First-principles data

RhPSe (No. 198)
functional: DFT-r2SCAN
cell parameter a: 5.825 Å
ρ: 7.154 g/cc
average nearest-neighbor distance ⟨dNN⟩: 2.326 Å
smallest interatomic separation: 2.306 Å
experimental value: a = 5.795 Å (pyrite type, 298 K, ordered), density 7.26 g/cm³ (pyrite type, 298 K, ordered, X-ray density)

Sr2MgRh4Ge3 (No. 21), bismuth-for-germanium substitution (BiGe) (4-fold site), 1 out of 9
functional: DFT-r2SCAN
cell parameter a: 6.056 Å
unit cell dimension b: 6.048 Å
c-axis lattice parameter: 10.56 Å
average nearest-neighbor distance at the 4-coordinate dopant site: 2.781 Å
relative change in volume per atom: 2.145 %

Ga3PAs2 (No. 21), tin-for-gallium substitution (SnGa) (next to 2 As and 2 P), 8.33% Sn-doped
functional: DFT-r2SCAN
cell parameter a: 5.667 Å
unit cell dimension b: 16.87 Å
c-axis lattice parameter: 5.671 Å
average nearest-neighbor distance at the 4-coordinate dopant site: 2.589 Å
relative change in volume per atom: 3.252 %

BaYCo4P4 (No. 123)
functional: DFT-r2SCAN
cell parameter a: 3.734 Å
c-axis lattice parameter: 11.15 Å